First-principles data

formula & symmetry & functional & computed max. energy gap near E$_{F}$ [eV] & computed energy of the lowest unoccupied state relative to the highest occupied state [eV] \\
\hline
KSr2InBr6 & R3 & HSE06 & 4.297 & 4.297 \\